Calculated properties

tetragonal cobalt zirconium silicide Co2ZrSi2(1 0 0) surface (I4/mmm, No. 139) (7.4 Å thin film) was studied in rev-vdW-DF2 (remark: doubtful: it includes the strain energy of another functional's geometry), where its surface formation energy equals 2.9 J m-2. The (11-20) surface of InGaAlAs3 (P3m1) (4.2 Å film) was studied in PET-MAD-S 1.6+D3(BJ) (machine-learned potential), where its surface formation energy equals 0.7 J m-2. Within DFT-PBE, hexagonal C2MoSi(11-20) surface (P63mc, No. 186) (4.7 Å thin film) is found to have a surface formation energy of 1.9 J m-2. hexagonal ordered Hg0.5Zn0.5Se(10-10) surface (P63mc, No. 186) (10.8 Å thin film) was studied in PET-MAD-S 1.6 (machine-learned potential), where its surface formation energy equals 0.3 J m-2. Within SevenNet-0 (machine-learned potential), orthorhombic ordered Sn0.5Ge0.5O2(0 1 0) surface (Cmmm, No. 65) (10.0 Å thin film) is found to have a surface formation energy of 1.0 J m-2. Within rVV10, rutile F2Mg(0 0 1) surface (P42/mnm, No. 136) (7.6 Å thin film) (remark: doubtful: it includes the strain energy of another functional's geometry) is found to have a surface formation energy of 1.2 J m-2. cubic strontium cobalt hydride Sr2CoH6(1 1 1) surface (Fm-3m, No. 225) (8.6 Å thin film) was studied in DFT (LDA) (remark: doubtful: it includes the strain energy of another functional's geometry), where its surface formation energy equals 0.7 J m-2. Within DFT-PBE, the (10-10) surface of Mn3Ni6InGa2 (P-3m1) (3.6 Å film) is found to have a surface formation energy of 1.7 J m-2. trigonal indium gallium aluminum nitride InGaAlN3(11-20) surface (P3m1, No. 156) (6.5 Å thin film) was studied in vdW-DF2 (remark: doubtful: it includes the strain energy of another functional's geometry), where its surface formation energy equals 1.5 J m-2. Within DFT-PBE, L12-ordered CoPd3(1 1 1) surface (6.7 Å thin film) is found to have a surface formation energy of 1.4 J m-2. monoclinic strontium tin oxide SrSnO2(0 1 0) surface (P21/m, No. 11) (8.9 Å thin film) was studied in PET-OMAD-S (machine-learned potential), where its surface formation energy equals 0.5 J m-2. The (100) surface of La3SiI5 (P-1) (7.8 Å film) was studied in PBEsol+D3 (remark: doubtful: it includes the strain energy of another functional's geometry), where its surface formation energy equals 0.4 J m-2. Within DFT-PBEsol, chalcopyrite AgGaS2(1 1 0) surface (I-42d, No. 122) (4.0 Å thin film) is found to have a surface formation energy of 0.4 J m-2. rock salt SSc(0 0 1) surface (Fm-3m, No. 225) (12.9 Å thin film) was studied in DFT-PBE (remark: doubtful: it includes the strain energy of another functional's geometry), where its surface formation energy equals 0.4 J m-2. Within rev-vdW-DF2, rock salt LaSe(1 1 0) surface (12.8 Å thin film) (remark: doubtful: it includes the strain energy of another functional's geometry) is found to have a surface formation energy of 1.1 J m-2. Within PET-MAD-S 1.6 (machine-learned potential), beta-MoSi2(0001) surface (6.6 Å thin film) is found to have a surface formation energy of 2.0 J m-2.